Calculations on Ga2 In1 N4 Sc1 (space group P3m1, trigonal) with DFT (PBEsol) (remark: doubtful) yield an orientationally averaged electronic relative permittivity εr,∞ of 6.773. With DFT (PBE), we obtain for Cd2MgSSe2 (space group I-4m2) (remark: doubtful) an orientationally averaged electronic relative permittivity εr,∞ of 5.973 and a directionally averaged long-wavelength refractive index of 2.444.